Within r²SCAN+rVV10, a free-standing Hf₀.₅Zr₀.₅O₂ slab (parent phase: tetragonal P42/nmc, orientation: (101), cation layers: 5) (alternating Hf/Zr planes, 2 F substituting for each of 2 O per 45 Å² per side, indexed to a 3.6 × 3.6 × 5.2 Å cell) (remark: not checked against measurements) is found to have a mean bond length of F bound to 1 cation (at the face with the lower vacuum level) of 1.89 Å, a mean Bader charge of F bound to 1 cation (at the face with the lower vacuum level) of -0.66 e, a mean d(M–F_2c) on the lower-E_vac face of 2.23 Å, an average Bader charge of 2-fold cation-coordinated fluorine at the lower-vacuum-level surface of -0.78 e, a mean d(M–O_3c) on the lower-E_vac face of 2.11 Å and an average Bader charge of 3-fold cation-coordinated oxygen at the lower-vacuum-level surface of -1.29 e.
Within r²SCAN+rVV10, a polar o-phase (Pca21) HfO₂ (111) film with 2 layers of metal ions and vacuum on both sides (P ∥ c, F⁻(ads) on the P+ face and substitutional F_O on the P− face, 1 of each per 45 Å² cell) (remark: not checked against measurements) is found to have a mean bond length of F bound to 1 cation (at the polarization's positive face) of 1.92 Å, a mean Bader charge of F bound to 1 cation (at the polarization's positive face) of -0.71 e, a mean cation–O bond length for 2-coordinate O on the positively polarized surface of 1.97 Å, a mean Bader charge qB of μ_2-O at the surface on the positive side of the polarization of -1.24 e, a mean cation–O bond length for 3-coordinate O on the positively polarized surface of 2.15 Å and a mean Bader charge qB of μ_3-O at the surface on the positive side of the polarization of -1.32 e.